Computed values

Crystal  Space group  System  Theory  net spin moment [μB/atom]
RuTlTeO$_{6}$(11$\bar{2}$0)  P312  10.5 Å slab  HISS  0.00
Sc$_{2}$CoGa  -  thin (110)-oriented layer, t ≈ 9 Å, outermost Ga atoms replaced with Ru  r2SCAN meta-GGA  0.25
Ti$_{2}$IrO$_{5}$(001)  C2/m  9.7 Å slab  DFT (PBEsol)  0.12
Fe2Ru3CoAl6  Amm2  -  r2SCAN+rVV10  0.30